Q: What does r2SCAN ΔSCF give for Sc on Ga's site next to interstitial F in wurtzite GaN in P63mc (charge -1, atom: N with 3 Ga at 1.90 to 1.97 Å and 1 Sc at 2.11 Å, 2.1 Å from the defect) (remark: such values missed their lab check)?
A: The ΔBE(N 1s) vs. defect-free bulk is -1.11 eV, the initial-state contribution to the N 1s core-level shift relative to the perfect crystal is -1.19 eV and the final-state contribution to the N 1s core-level shift relative to the perfect crystal is 0.08 eV.

Q: What does PBEsol ΔSCF on r2SCAN+rVV10 geometries give for an N atom (in C6H18N3Sn; bonded to 2 C and Sn) of the adsorbed product of the step Sn(NMe2)4 → Sn(NMe2)3* + NMe2* on bare wurtzite ZnO(10-10) (coverage 0.75 per nm²) (remark: not checked against measurements; the product may have lower forms)?
A: The N 1s core-level shift (CLS) referenced to N with 2 C and one Sn as bonded neighbors in the isolated Sn(NMe2)4 molecule is -0.04 eV.

Task: estimate the r2SCAN ΔSCF on r2SCAN+rVV10 geometries result for an N atom (bonded to H and 2 C, and to Ti of the surface) of intact adsorbed HNMe2 on clean (101) face of TiO₂ in the anatase structure (surface coverage 0.86 nm⁻²) (remark: not checked against measurements).
Answer: N 1s core-level shift relative to N bonded to H and 2 C in gas-phase HNMe2 0.55 eV, initial-state part of the N 1s shift (relative to N bonded to H and 2 C in gaseous HNMe2) 2.36 eV and final-state (screening) part of the N 1s shift (relative to N bonded to H and 2 C in gaseous HNMe2) -1.81 eV

Task: estimate the HSE06 ΔSCF on r2SCAN+rVV10 geometries result for an N atom (bonded to 3 H, and to Hf of the surface; donating an H bond to F) of intact adsorbed NH3 on HfO₂(1̄11) (monoclinic, fluorinated, F coverage 18.3 nm⁻²) (surface coverage 0.76 nm⁻²) (remark: not checked against measurements; the surface is metastable, as it has a lower form; a bond of the surface opens).
Answer: N 1s binding energy shift relative to N bonded to 3 H in gas-phase NH₃ 1.44 eV